Ag<sub>2</sub>AlBSe<sub>4</sub> in I-4, No. 82, (102)-oriented surface, outermost layer 2 Se, subsurface Ag<sub>2</sub>AlBSe, from the bulk band edges by HSE06 hybrid DFT → ionization potential 6.20 eV